## In2GaN3 (Cmc21)
GFN1-xTB (tight binding) results
Voigt–Reuss–Hill shear modulus: 34.47 GPa
VRH-averaged elastic modulus E: 90.93 GPa

## Al₄Sb₃As (#215)
PBEsol results
Voigt–Reuss–Hill shear modulus: 30.86 GPa
VRH-averaged elastic modulus E: 78.55 GPa
elastic constant C11: 86.16 GPa
elastic constant C12: 43.29 GPa
elastic constant C44: 39.41 GPa
empirically estimated Vickers hardness: 4.660 GPa

## MgCd₃SSeTe₂ (#25)
PET-MAD-S 1.6+D3(BJ) (machine-learned potential) results
Voigt–Reuss–Hill shear modulus: 14.92 GPa
VRH-averaged elastic modulus E: 40.37 GPa
ω_max(Γ) of the simulation cell: 317.1 1/cm
excess enthalpy over a mechanical mixture of Pmm2 Cd₄SSeTe₂ and Pmm2 Mg₄SSeTe₂: -8.639 meV/atom

## PbSi2CGe2 (Cm)
PET-OMat-S (machine-learned potential) results
Voigt–Reuss–Hill shear modulus: 32.01 GPa
VRH-averaged elastic modulus E: 83.13 GPa
ω_max(Γ) of the simulation cell: 706.0 1/cm
isotropic Poisson ratio (VRH): 0.298
polycrystalline P-wave velocity: 4.439 km/s
polycrystalline transverse sound velocity: 2.380 km/s

## hafnium titanium silicide (HfTiSi₄) (#38)
PET-OMAD-S (machine-learned potential) results
Voigt–Reuss–Hill shear modulus: 94.17 GPa
VRH-averaged elastic modulus E: 228.5 GPa

## TaNbAsP (#7)
PBE results
Voigt–Reuss–Hill shear modulus: 106.6 GPa
VRH-averaged elastic modulus E: 267.8 GPa
isotropic Poisson ratio (VRH): 0.255
polycrystalline P-wave velocity: 5.880 km/s
polycrystalline transverse sound velocity: 3.370 km/s
θ_D from elastic constants: 435.3 K

## MgCdGe₂As₄ (#82)
PBEsol results
Voigt–Reuss–Hill shear modulus: 26.78 GPa
VRH-averaged elastic modulus E: 69.87 GPa
ω_max(Γ) of the simulation cell: 292.0 1/cm
excess enthalpy over a mechanical mixture of I-42d CdGeAs₂ and I-42d MgGeAs₂: -0.564 meV/atom
isotropic Poisson ratio (VRH): 0.304
polycrystalline P-wave velocity: 4.424 km/s

## intermetallic TiCuAl₃ (#156)
PET-OMat-S (machine-learned potential) results
Voigt–Reuss–Hill shear modulus: 46.16 GPa
VRH-averaged elastic modulus E: 118.4 GPa
elastic constant C11: 148.2 GPa
elastic constant C12: 56.44 GPa
elastic constant C13: 59.64 GPa
elastic constant C33: 171.0 GPa

## gallium aluminum nitride (GaAl₄N₅) (#12)
SevenNet-0 (machine-learned potential) results
Voigt–Reuss–Hill shear modulus: 155.4 GPa
VRH-averaged elastic modulus E: 389.4 GPa

## aluminum indium phosphide (Al₃InP₄) (#215)
WC results
Voigt–Reuss–Hill shear modulus: 41.28 GPa
VRH-averaged elastic modulus E: 105.6 GPa
excess enthalpy over a mechanical mixture of F-43m AlP and F-43m InP: 8.908 meV/atom
isotropic Poisson ratio (VRH): 0.279
empirically estimated Vickers hardness: 6.233 GPa
polycrystalline P-wave velocity: 6.664 km/s

## Al₂Ga₂P₃As (#38)
r2SCAN results
Voigt–Reuss–Hill shear modulus: 51.43 GPa
VRH-averaged elastic modulus E: 128.7 GPa
isotropic Poisson ratio (VRH): 0.252
empirically estimated Vickers hardness: 7.765 GPa
polycrystalline P-wave velocity: 6.609 km/s
polycrystalline transverse sound velocity: 3.808 km/s

## sodium lithium tantalum oxide (NaLiTa₂O₆) (#146)
PBEsol results
Voigt–Reuss–Hill shear modulus: 39.59 GPa
VRH-averaged elastic modulus E: 103.0 GPa
elastic constant C11: 222.2 GPa
elastic constant C12: 115.9 GPa
elastic constant C13: 26.53 GPa
elastic constant C33: 98.09 GPa

## tantalum niobium vanadium nitride (Ta₄NbVN₆) (#143)
MACE-MPA-0 (machine-learned potential) results
Voigt–Reuss–Hill shear modulus: 81.28 GPa
VRH-averaged elastic modulus E: 219.3 GPa
ω_max(Γ) of the simulation cell: 517.2 1/cm
excess enthalpy over a mechanical mixture of P-6 Ta₅VN₆ and P-6 Nb₅VN₆: -6.851 meV/atom
isotropic Poisson ratio (VRH): 0.349
polycrystalline P-wave velocity: 5.394 km/s

## Sn₄GeSi₃ (#25)
PBEsol results
Voigt–Reuss–Hill shear modulus: 29.85 GPa
VRH-averaged elastic modulus E: 74.96 GPa
isotropic Poisson ratio (VRH): 0.256
empirically estimated Vickers hardness: 4.507 GPa

## Cd₁₀SeSTe₈ (#6)
PET-OMAD-S (machine-learned potential) results
Voigt–Reuss–Hill shear modulus: 14.30 GPa
VRH-averaged elastic modulus E: 38.55 GPa
ω_max(Γ) of the simulation cell: 256.9 1/cm
excess enthalpy over a mechanical mixture of Cm Cd₅STe₄ and Cm Cd₅SeTe₄: -0.544 meV/atom
isotropic Poisson ratio (VRH): 0.347
polycrystalline P-wave velocity: 3.262 km/s

## gamma-CuI
MACE-MPA-0 (machine-learned potential) results
Voigt–Reuss–Hill shear modulus: 13.78 GPa
VRH-averaged elastic modulus E: 36.90 GPa
elastic constant C11: 49.30 GPa
elastic constant C12: 32.70 GPa
elastic constant C44: 19.34 GPa
measured: C11 45.1 GPa (sphalerite), C12 30.7 GPa (sphalerite), C44 18.2 GPa (sphalerite)

## AlGa5NP2As3 (Cm)
PET-MAD-S 1.6 (machine-learned potential) results
Voigt–Reuss–Hill shear modulus: 50.18 GPa
VRH-averaged elastic modulus E: 124.8 GPa
ω_max(Γ) of the simulation cell: 480.6 1/cm
excess enthalpy over a mechanical mixture of Cm Ga₆NP₂As₃ and Cm Al₆NP₂As₃: -24.42 meV/atom
isotropic Poisson ratio (VRH): 0.244
empirically estimated Vickers hardness: 7.578 GPa

## indium scandium aluminum oxide (InSc₂AlO₆) (#146)
LDA results
Voigt–Reuss–Hill shear modulus: 93.66 GPa
VRH-averaged elastic modulus E: 243.3 GPa
elastic constant C11: 359.1 GPa
elastic constant C12: 167.8 GPa
elastic constant C13: 127.0 GPa
elastic constant C33: 277.6 GPa

## magnesium zinc cadmium oxide (Mg₉ZnCd₂O₁₂) (#12)
MACE-MPA-0 (machine-learned potential) results
Voigt–Reuss–Hill shear modulus: 83.18 GPa
VRH-averaged elastic modulus E: 209.7 GPa
ω_max(Γ) of the simulation cell: 571.8 1/cm
excess enthalpy over a mechanical mixture of R-3m Mg₃ZnO₄ and R-3m Mg₃CdO₄: 9.552 meV/atom

## MgZnAl4O8 (F-43m)
PBEsol results
Voigt–Reuss–Hill shear modulus: 100.3 GPa
VRH-averaged elastic modulus E: 257.3 GPa
ω_max(Γ) of the simulation cell: 748.6 1/cm
excess enthalpy over a mechanical mixture of Fd-3m MgAl₂O₄ and Fd-3m ZnAl₂O₄: -1.692 meV/atom
isotropic Poisson ratio (VRH): 0.282
polycrystalline P-wave velocity: 9.019 km/s

## ilmenite-type MgSnO₃ (#148)
PBE results
Voigt–Reuss–Hill shear modulus: 74.28 GPa
VRH-averaged elastic modulus E: 189.7 GPa
elastic constant C11: 272.3 GPa
elastic constant C12: 113.9 GPa
elastic constant C13: 74.24 GPa
elastic constant C33: 221.2 GPa

## ScInGa2Al4O12 (P1)
MACE-MPA-0 (machine-learned potential) results
Voigt–Reuss–Hill shear modulus: 75.44 GPa
VRH-averaged elastic modulus E: 194.9 GPa
ω_max(Γ) of the simulation cell: 742.6 1/cm
excess enthalpy over a mechanical mixture of Cm InGaAl₂O₆ and Cm ScGaAl₂O₆: 2.544 meV/atom
isotropic Poisson ratio (VRH): 0.292
polycrystalline P-wave velocity: 7.539 km/s

## Mg₂ZnCd₃SSe₅ (#156)
PET-OMAD-S (machine-learned potential) results
Voigt–Reuss–Hill shear modulus: 13.89 GPa
VRH-averaged elastic modulus E: 38.19 GPa
elastic constant C11: 67.79 GPa
elastic constant C12: 42.55 GPa
elastic constant C13: 37.54 GPa
elastic constant C33: 87.16 GPa

## Zn3CdSe2S2 (Pm)
PET-OMat-S (machine-learned potential) results
Voigt–Reuss–Hill shear modulus: 24.82 GPa
VRH-averaged elastic modulus E: 65.07 GPa
ω_max(Γ) of the simulation cell: 302.3 1/cm
excess enthalpy over a mechanical mixture of Pmn21 Zn₂SeS and Pmn21 Cd₂SeS: 8.590 meV/atom

## intermetallic BaSrAu₁₀ (#191)
PET-OMat-S (machine-learned potential) results
Voigt–Reuss–Hill shear modulus: 18.44 GPa
VRH-averaged elastic modulus E: 51.41 GPa
elastic constant C11: 95.43 GPa
elastic constant C12: 59.05 GPa
elastic constant C13: 81.75 GPa
elastic constant C33: 133.1 GPa

## In₂Ga₂P₃As (#35)
MACE-MPA-0 (machine-learned potential) results
Voigt–Reuss–Hill shear modulus: 32.65 GPa
VRH-averaged elastic modulus E: 84.70 GPa
isotropic Poisson ratio (VRH): 0.297
empirically estimated Vickers hardness: 4.930 GPa
polycrystalline P-wave velocity: 4.978 km/s
polycrystalline transverse sound velocity: 2.675 km/s

## ScGaBiAlO₆ (#146)
MACE-MPA-0 (machine-learned potential) results
Voigt–Reuss–Hill shear modulus: 67.55 GPa
VRH-averaged elastic modulus E: 174.5 GPa
elastic constant C11: 276.7 GPa
elastic constant C12: 133.9 GPa
elastic constant C13: 70.02 GPa
elastic constant C33: 194.8 GPa

## tantalum vanadium phosphide (TaVP₂) (#44)
PET-OMat-S (machine-learned potential) results
Voigt–Reuss–Hill shear modulus: 107.4 GPa
VRH-averaged elastic modulus E: 268.1 GPa

## TiMoN (Imma)
PET-OMat-S (machine-learned potential) results
Voigt–Reuss–Hill shear modulus: 90.86 GPa
VRH-averaged elastic modulus E: 241.7 GPa

## L12 Pd₃Pt (#221)
WC results
Voigt–Reuss–Hill shear modulus: 58.88 GPa
VRH-averaged elastic modulus E: 162.6 GPa
mixing energy relative to Pt and Pd in the Fm-3m structure: -21.57 meV/atom
isotropic Poisson ratio (VRH): 0.381
polycrystalline P-wave velocity: 4.592 km/s
polycrystalline transverse sound velocity: 2.015 km/s

## intermetallic RuCo₂Ni₂ (#166)
MACE-MPA-0 (machine-learned potential) results
Voigt–Reuss–Hill shear modulus: 111.4 GPa
VRH-averaged elastic modulus E: 285.9 GPa
elastic constant C11: 404.8 GPa
elastic constant C12: 166.2 GPa
elastic constant C13: 111.8 GPa
elastic constant C33: 391.4 GPa

## intermetallic CrNi₃ (#187)
MEAM (force field) results
Voigt–Reuss–Hill shear modulus: 73.18 GPa
VRH-averaged elastic modulus E: 193.5 GPa
elastic constant C11: 301.3 GPa
elastic constant C12: 146.9 GPa
elastic constant C13: 100.5 GPa
elastic constant C33: 336.4 GPa